Calculated properties

Calculations on TiPd2In [Fm-3m] with GAM yield a formation energy of -0.5 eV/atom.